According to HSE06, the indium aluminum antimonide InAl4Sb5 (I-4, no. 82) has a minimum optical phonon frequency ω_min at the Γ point (imaginary modes negative) of 69.82 cm^-1.